At the r2SCAN+rVV10 level, the ligand transfer F* + TiCl4 → Cl* + TiFCl3, which hands Cl to a top Al atom (originally bonded to 6 F; already with 1 Cl in place of as many F) on α-AlF3(01-12) at the hexacoordinated surface site (surface unit cell of 1.92 nm²) (remark: the ligand ends on another atom) shows a difference in zero-point vibrational energy between the separated products and the separated reactants of -0.01 eV.
At the r2SCAN+rVV10 level, the etch step Br(g) → Br (on its neighbour Si), with the surface's Si-Si parted (the first reaction of Br• near the Si-Si chain bond of (*Si)(*SiF)2SiF) on Si(110) with a full layer of F, one on each top Si atom (surface unit cell of 1.25 nm²) (remark: without the halogen atom's spin-orbit coupling) shows a reaction ZPE change, ΔZPE_rxn (product minus separated reactants) of 0.01 eV.
According to r2SCAN+rVV10, the etch step (*Ge)(*GeCl)(*Si)SiCl → the surface without it + SiCl2(g) (SiCl2 leaving, with its neighbour's Cl; once the site has reacted with 1 Cl2) on clean Si0.5Ge0.5(100)-p(2×2) with buckled dimers (1.22 nm² supercell) (remark: for the first to leave a perfect terrace; one random arrangement of the alloy) has a ZPVE correction to the reaction energy with the products desorbed and separated of -0.09 eV.
According to r2SCAN+rVV10, the reaction La-O + NH3 → La-NH2 + H-O of one molecule with one La-O bond in amorphous La2Hf2O7 (at one 2.55 Å bond picked as typical, with the attacked La bonded to 8 O, and the leaving O to 1 Hf and 3 La at angles of 101°, 111° and 115° to the bond) (remark: a learned potential made the glass; other bonds change too; the attacked bond doesn't fully break; includes a lasting rearrangement of the glass) has a change in zero-point energy on reaction (from the free molecule and the empty glass) of 0.07 eV.
At the r2SCAN+rVV10 level, the reaction O-SiH2I* + O → O-SiHI* + OH (hydrogen abstraction by a radical; following O-H* + SiH2I2 → O-SiH2I* + HI; the grafted Si is bonded to one O of the surface) on α-cristobalite SiO2(101) surface with 4.9 single silanol groups/nm² (1.63 nm² surface cell) shows a vibrational zero-point energy of the separated products relative to the separated reactants of -0.03 eV.
At the r2SCAN+rVV10 level, the reaction Zr-O + NH3 → Zr-NH2 + H-O of one molecule with one Zr-O bond in Zr2Al2O7 in the amorphous state (for one 2.17 Å bond chosen for a low-energy transition state, attacked Zr bonded to 7 O, leaving O bonded to 1 Al and 2 Zr at 99° and 138° to that bond) (remark: a learned potential made the glass; other bonds change too; the attacked bond doesn't fully break) shows a change in zero-point energy on reaction (from the free molecule and the empty glass) of 0.13 eV.
According to r2SCAN+rVV10, the etch step F2(g) → 2 F (near the surface, with no covalent bond to it), with none of the surface's bonds parted, where those two aren't free atoms, but lie 2.0 Å apart as the molecule's anion (the first reaction of F2 near the Si-N back bond of (*N)2SiF2; once the site has reacted with 1 HF; the site also has a dative bond to *NH2) on β-Si3N4(0001) with 6.0 NH2 and 6.0 NH per nm² (1.50 nm² cell) (remark: its electronic state is in doubt; the gas has taken charge in one state, which semilocal DFT tends to put too low) has a reaction ZPE change, ΔZPE_rxn (product minus separated reactants) of -0.04 eV.